Compound; Space group; Case; Method; Cell volume per atom [Å³ per atom]
MoNb3Se2Te6; #156; [1-100] axis strained uniaxially by -1%; r²SCAN+rVV10; 25.5
SnIn3Cu12; #123; -; r²SCAN+rVV10; 13.7
Sb3S3O2; #139; -; SevenNet-0+D3(BJ) (machine-learned potential); 18.9
AlLaSiO; #186; external pressure of 7.5 GPa; HSE06 hybrid DFT; 18.3